Computed values

formula; case; functional; remark; result
C_i near the interface of nitrided SiO₂ with polar-face 4H-SiC; 1.2 Å into the amorphous SiO2 from interface 1, the Si face, (0001), of 4H-SiC against nitrided SiO2, bonded to 1 C + 1 H at charge +2, bonded to 1 C + 1 H + 2 Si at charge -2, Fermi level at the VBM of 4H-SiC, against graphite; r²SCAN; "one site in one model; the defect moves or rebonds away from this site; not checked against measurements"; "formation energy of the +1 charge state -0.04 eV; formation energy of the 0 charge state 0.52 eV; formation energy of the -1 charge state 3.23 eV; formation energy of the -2 charge state 5.89 eV"
BHCl/Rh(100) adsorption system; -; RPBE//rev-vdW-DF2; "the same calculation in rev-vdW-DF2 missed its lab check; some starts fell apart, so it may be short-lived"; ΔEf (vs. BH₃(g), HCl(g), H₂(g)) -1.89 eV
C2H5 adsorbed on Ir(111) precovered with 11.6 F per nm²; 1.03 nm² cell; r²SCAN+rVV10//rev-vdW-DF2; the same calculation in rev-vdW-DF2 missed its lab check on clean surfaces; "formation energy relative to CH₄(g) and H₂(g) 0.02 eV; change in adsorption energy relative to the clean surface (positive = weaker binding) -0.75 eV"
CH3C(CH3)CH3 adsorbed on Al-terminated NiAl(100); -; r²SCAN+rVV10//rev-vdW-DF2; the same calculation in rev-vdW-DF2 missed its lab check; formation energy relative to CH₄(g) and H₂(g) 1.88 eV